Simulation summary

Task: estimate the hybrid DFT (HSE06) result for Ca on Hf's site next to interstitial H in monoclinic HfO2 (P21/c) (remark: the host may rearrange around Ca_Hf–H_i(+2)).
Answer: total magnetization for charge state q = +2 1 Bohr magnetons

Task: estimate the hybrid DFT (HSE06) result for the (Hf<sub>Zr</sub> + V<sub>Zr</sub>) complex in baddeleyite (ZrO<sub>2</sub>) (remark: the host may rearrange around Hf_Zr–v_Zr(0); Hf_Zr–v_Zr can rearrange into a lower defect).
Answer: total magnetization for charge state q = 0 0 Bohr magnetons